At the r2SCAN+rVV10 level, one He atom in phosphosilicate glass (P/Si molar ratio 0.125, simulated as Si32P4O74) (guest stationary in the most stable position of one cell, its centre 3.26 Å from the nearest atom of the empty glass, nearest guest–host pair He–O at 3.26 Å) (remark: the glass is a bond-switching model) shows a Bader topological charge of He of -0.01 e, a maximum atomic displacement of the glass of 0.02 Å and a glass strain energy of 0.00 eV.

At the r2SCAN-D4//ωB97X-D3(BJ) level, gaseous SeH(NH2) (name: amidohydridoselenium) (remark: not checked against measurements) shows a vertical ionization potential of 9.24 eV, an ionization energy (adiabatic) of 8.25 eV, an EA_ad (anion is a loosely bound fragment complex) of 0.31 eV and an anion vertical detachment energy (anion consists of loosely bound fragments) of 2.51 eV.

According to r2SCAN+rVV10//rev-vdW-DF2, the reaction Ru(dmbd)(CO)3* → Ru(CH3C(CH)C(CH2)CH3)(CO)3* + H* on Ru(0001) precovered with 7.5 NH per nm² (1.59 nm² cell, dmbd: 2,3-dimethylbutadiene) (remark: the same calculation in rev-vdW-DF2 missed its lab check on clean surfaces' barriers) has a forward barrier E_a,fwd, referenced to the adsorbed reactant of 1.19 eV and a TS energy vs. gas-phase reactant of -2.45 eV.

At the B2GP-PLYP-D3(BJ)//ωB97X-D3(BJ) level, the gas-phase ion-pair formation e⁻ + GaMe(OSiH3) → Ga(OSiH3)⁺ + CH3⁻ + e⁻ (remark: not checked against measurements) shows an E_th (thermochemical, 0 K) of 10.39 eV.

At the transition-state theory on r2SCAN+rVV10 level, the reaction O-H* + MoOF4 → O-MoF4(OH)* on methylated a-SiO2 slab modeling SiOCH, bearing 2.8 Si-CH3 groups and 1.4 OH groups per nm² (10 Pa gas pressure, 1.45 nm² cell) (remark: this method missed its lab check on sticking probabilities; a higher saddle may lie on the way; an unconfirmed saddle; one patch of a glass that a learned potential made; the slab may have a lower form; with estimated vibrations) shows a log10 of the pre-exponential factor for the reaction from the adsorbed state in s⁻¹ at 250 °C of 12.4 and a base-10 logarithm of the unimolecular rate constant from the adsorbed state in s⁻¹ at 250 °C of -0.8.

According to DFT-r2SCAN, an O atom (bonded to 1 In and 3 Zn; 3.96 Å from the defect) at an O vacancy holding one H (charge +1; as H on metal; the missing O was bonded to 4 Zn; nearest metals Zn at 1.8 Å, Zn at 1.8 Å, Zn at 2.4 Å, Zn at 2.9 Å and Zn at 3.1 Å) in a-InZnO (In:Zn = 1:5) (remark: not checked against measurements; a learned potential made the glass; without the cell's charged background, about 0.2 eV higher per unit of positive charge; with the core hole its sign may differ) has an initial-state O 1s core-level binding energy shift relative to the O average in the defect-free film of -0.43 eV and an O 1s binding energy shift in the initial-state approximation, relative to the same atom without the defect of -0.18 eV.

According to DFT-PBEsol, the Σ5 (210)[001] symmetric tilt grain boundary in rock-salt TiC (remark: not checked against measurements) has a grain boundary energy of 2.184 J/m².

At the scalar-relativistic ωB97M-V level, a pair of neutral Nb and Sb atoms in vacuum (collision treated classically, repulsive wall only, lowest state found, as a function of relative translational energy) (remark: not checked against measurements) shows a momentum transfer cross-section σ_mt at a collision energy of 100 eV of 5.47 Å², a momentum transfer cross-section σ_mt at a collision energy of 300 eV of 3.41 Å², a momentum transfer cross-section σ_mt at a collision energy of 1000 eV of 1.88 Å² and a momentum transfer cross-section σ_mt at a collision energy of 3000 eV of 1.02 Å².

According to r2SCAN+rVV10, the 180° domain wall parallel to (11-20) in GaN (wurtzite, P6_3mc) (armchair IDB, -2% biaxial strain in the c-plane) (remark: not checked against measurements; small changes of the gap are unreliable) has a theoretical E_gap (of a single domain, on the supercell's k-mesh) of 2.4 eV, a theoretical E_gap (with the walls, on the supercell's k-mesh) of 2.5 eV, a valence band edge relative to the single-domain value of -0.02 eV and a conduction band edge relative to a single domain's of 0.06 eV.

According to HSE06 on r2SCAN+rVV10 geometries, paired Al_Hf and V_O at the 180° DW on (100) in o-HfO2 (Pca2_1) (tetragonal mode preserved across the wall, polar layers in registry, charge state +1, defect pair at (0, 0, 0) and (0.25, -0.25, 0.25) in the nonpolar parent cell, 3-fold coordinated O site, one pair per 51 Å² of wall, wall motion with O remaining inside its cation tetrahedron) (remark: not checked against measurements; depends on the cell's width) has a total barrier to moving the same area of domain wall with no defect present of 0.337 eV.

At the DFT-r2SCAN level, Ga-site Cu at the 90° As-core Shockley partial in cubic GaAs (F-43m) (Burgers vector 1/6⟨112⟩, line along ⟨110⟩, glide plane (111), core structure: glide set, with the double-period reconstruction, one defect per 16.0 Å of line) (remark: this method missed its lab check in Si; includes the potential of a charged line, which depends on the cell) shows a binding energy to the dislocation (positive = attractive) at a Fermi level 0.2 eV above the VBM of 0.91 eV and a binding energy to the dislocation (positive = attractive) at a Fermi level 0.82 eV above the VBM of 1.11 eV.

At the DFT-r2SCAN level, hexagonal CaHgPb (P6_3/mmc) (cell and coordinates from the r²SCAN meta-GGA) shows a product of bulk resistivity and electron mean free path for current along a, with constant mean free path of 19.6 ×10⁻¹⁶ Ω m², a ρ₀λ product along c (constant mean free path approximation) of 28.5 ×10⁻¹⁶ Ω m² and a ρ_0λ from the directionally averaged conductivity in the constant-mean-free-path approximation of 21.9 ×10⁻¹⁶ Ω m².